Calculated properties

adsorbed XeF₂ on fluorinated bixbyite-phase In₂O₃(111) with a bridging F density of 3.4 nm⁻², coverage 0.56 per nm², reacted: split into XeF (on O) and F (on In), 1 Xe-F bond opened by HSE06-D3//r2SCAN+rVV10 (remark: not checked against measurements; other products may be lower) => reactive adsorption energy from the gas (negative if exothermic) -1.05 eV